First-principles data

Compound	System	Functional	Remark	¹⁷O quadrupole coupling C_Q (eQV_zz/h) [MHz]
low-density amorphous structure of InGaZnO4 at 4.75 grams per cubic centimetre	O atom (bonded to 1 Ga and 2 Zn at 1.82 to 1.94 Å), pristine structure from quench run 8	r2SCAN with semicore states	such values missed their lab check; a learned potential made the glass	3.77